Calculated properties

reaction Sc(Me-amd)Cp2(g) + 15/8 SiH2Cl2(g) → ScSi(s) + 5/2 CpH(g) + 7/8 SiHCl3(g) + 3/2 HCN(g) + 17/8 H2(g) + 1/4 N2(g) + 9/8 HCl(g), Me-amd: N,N'-dimethylacetamidinate | ωB97M(2) with measured sublimation enthalpies and rev-vdW-DF2's formation energy of the solid (remark: the same calculation in ωB97M-V missed its lab check) | reaction enthalpy at 298 K: 6.02 eV
reaction Cu(hfac)(cod)(g) + 3 AlH3(N(CH3)3)(g) → CuAl2(s) + AlH2(hfac)(g) + cod(g) + 3 N(CH3)3(g) + 7/2 H2(g), cod: 1,5-cyclooctadiene, hfac: hexafluoroacetylacetonate | ωB97M-V with measured sublimation enthalpies and rev-vdW-DF2's formation energy of the solid (remark: this method missed its lab check) | reaction enthalpy at 298 K: -1.12 eV
reaction Ti(N(CH3)2)2Cl2(g) + 2 Si3H8(g) → TiSi2(s) + 2 CH3NCH2(g) + 2 SiH3Cl(g) + 2 H2(g) + 2 SiH4(g) | CCSD(T) with measured sublimation enthalpies and rev-vdW-DF2's formation energy of the solid | reaction enthalpy at 298 K: 1.37 eV
the reaction W((CH3)3CN)2(N(CH3)2)2(g) + CH3CH(CH3)OH(g) → W(s) + 2 CH3C(CH3)NH(g) + CH3C(CH3)O(g) + 2 CH3NCH2(g) + 2 CH4(g) | ωB97M(2) with measured sublimation enthalpies (remark: the same calculation in ωB97M-V missed its lab check) | reaction enthalpy at 298 K: 3.07 eV
reaction CoCp(CO)2(g) + 1/2 CH3CH2OH(g) → Co(s) + CpH(g) + 1/2 CH3CHO(g) + 2 CO(g) | ωB97M-V with measured sublimation enthalpies (remark: this method missed its lab check) | reaction enthalpy at 298 K: 0.24 eV
reaction Rh(acac)(cod)(g) → Rh(s) + Hacac(g) + 4 C2H2(g) + 3/2 H2(g), Hacac: acetylacetone (enol), acac: acetylacetonate, cod: 1,5-cyclooctadiene | ωB97M-V with measured sublimation enthalpies (remark: this method missed its lab check) | reaction enthalpy at 298 K: 8.32 eV
reaction Ir(CH2CHCHCH2)Cp(g) + 2/3 O2(g) → Ir(s) + CpH(g) + 5/6 CH2CHCHCH2(g) + 2/3 CO2(g) | ωB97M-V with measured sublimation enthalpies (remark: this method missed its lab check) | reaction enthalpy at 298 K: -3.09 eV
reaction Ta((CH3)3CN)(N(CH3)2)3(g) + 3 [Al(CH3)2Cl]2(g) → Al3Ta(s) + 3 Al(CH3)Cl2(g) + CH3C(CH2)CH3(g) + 3 CH3NCH2(g) + 5/4 C2H4(g) + HCN(g) + 3/2 H2(g) + 11/2 CH4(g) | CCSD(T) with measured sublimation enthalpies and rev-vdW-DF2's formation energy of the solid | reaction enthalpy at 298 K: 7.77 eV
reaction Pt(CH3)2(cod)(g) + 29 H2O2(g) → Pt(s) + 10 CO2(g) + 38 H2O(g), cod: 1,5-cyclooctadiene | CCSD(T) with measured sublimation enthalpies | reaction enthalpy at 298 K: -96.91 eV
reaction Mo(CH2CHCH2)Cp(CO)2(g) + 1/5 NH3(g) → Mo(s) + 13/5 CH2CCH2(g) + 1/5 HCN(g) + 2 CO(g) | CCSD(T) with measured sublimation enthalpies | reaction enthalpy at 298 K: 4.59 eV
reaction Ru(hfac)2(CO)2(g) + 11 Zn(C2H5)2(g) → Ru(s) + 11 Zn(g) + 25 C2H4(g) + 6 CO(g) + 12 HF(g), hfac: hexafluoroacetylacetonate | ωB97M(2) with measured sublimation enthalpies (remark: the same calculation in ωB97M-V missed its lab check) | reaction enthalpy at 298 K: 21.57 eV
reaction Co(iPr-amd)2(g) + 2 SiCl4(g) + H2(g) → CoSi2(s) + 6 C2H4(g) + 4 HCN(g) + 8 HCl(g), iPr-amd: N,N'-diisopropylacetamidinate | ωB97M-V with measured sublimation enthalpies and rev-vdW-DF2's formation energy of the solid (remark: this method missed its lab check) | reaction enthalpy at 298 K: 15.19 eV
the reaction MoI4(g) + 4/3 Si3H8(g) → MoSi2(s) + 2 SiI2(g) + 16/3 H2(g) | ωB97M-V with measured sublimation enthalpies and rev-vdW-DF2's formation energy of the solid (remark: this method missed its lab check) | reaction enthalpy at 298 K: -2.20 eV
reaction 5 TiCpCl3(g) + 27 SiHCl3(g) → Ti5Si3(s) + 24 SiCl4(g) + 5 CpH(g) + 11 H2(g) | ωB97M(2) with measured sublimation enthalpies and rev-vdW-DF2's formation energy of the solid (remark: the same calculation in ωB97M-V missed its lab check) | reaction enthalpy at 298 K: 4.89 eV